Computed values

compound  symmetry  method  formation energy [eV/atom]
ScB4  P4/mbm  r²SCAN  -0.53
ordered Ba0.2Sr0.8O  R-3m  r²SCAN  -2.92
barium nickel oxide (Ba3NiO4)  R-3c  HSEsol  -2.35
cesium vanadium chloride (Cs4VCl6)  R-3c  r²SCAN+rVV10  -2.20